Calculations on Fe<sub>i</sub> in Ga1 In1 O4 Zn1 in R3m, #160 (ordered structure, charge state +3, 5 unpaired electrons) with DFT (r2SCAN) yield a d_Fe–O (3 nearest O) of 1.99 Å, a force constant k of the Fe–O stretch (3 nearest O atoms) of 4.6 eV/Å², a 4th shortest Fe–O interatomic distance of 2.19 Å, a k<sub>stretch</sub>(Fe–O) for the 4th nearest O of -0.3 eV/Å², a Fe–O distance (5th to 6th nearest O atoms) of 2.21 Å and a bond-stretching force constant k between Fe and its 5th through 6th closest O atoms of -0.5 eV/Å².